Calculated properties

[DFT-r2SCAN] Ag1 Cu2 Pt1 [I4/mmm], Ni_Cu, site fraction 1/16: density of states within about 0.4 eV of the Fermi level = 0.368 states/eV per atom
[WC] Cr1 Nb1 Pt6 [P4/mmm], Mo_Cr, site fraction 1/4 (remark: doubtful: it includes the strain energy of another functional's geometry): substitution energy = 0.58 eV
[PET-OMat-S (machine-learned potential)] Ca6NiAs2 [P-62m]: volume = 26.8 Å³ per atom
[DFT (LDA)] Cu4In4TeSe3S4 [P1] (remark: doubtful: it includes the strain energy of another functional's geometry): energy of mixing from CuInSeS and CuInTeS in the P1 structure = 8.980 meV/atom
[DFT (LDA)] Pd2 Ta1, (001)-cut slab, about 12 Å thick, with platinum in place of the outermost palladium: calculated band gap = 0.00 eV
[r2SCAN+SOC] InSnSb [P63mc]: density of states within about 0.4 eV of the Fermi level = 0.386 states/eV per atom
[DFT-r2SCAN] Cu2HgGeSe2Te2 [C2], Cl substituting for Te, 1 in 8: substitution energy = -0.10 eV
[SOGGA] Fe2 Sn1 U2(100) [P4/mbm], 3.6-Å-thick slab (remark: doubtful): density of states within about 0.2 eV of the Fermi level = 2.204 states/eV per atom, spin polarisation near the Fermi level = 61.45 %, largest spin moment on one atom = 1.940 μB
[DFT-r2SCAN] S1 Sc3 Se2(100) [Immm], 5.6-Å-thick slab: work function = 2.93 eV
[r2SCAN+D3(BJ)] Mg2SnSiN4 [P2221], neutral N vacancy (next to 1 Si), 32-atom cell: net spin moment of the cell = 1 μB, largest spin moment on one atom = 0.100 μB
[DFT-PBEsol] Br2 H1 K1 [I4/mcm], Se_Br, site fraction 1/16: net spin moment of the cell = 1 μB
[rev-vdW-DF2] In3S4 [I41/amd], Au substituting for In (4-fold site), 1 in 12 (remark: doubtful: it includes the strain energy of another functional's geometry): substitution energy = 0.09 eV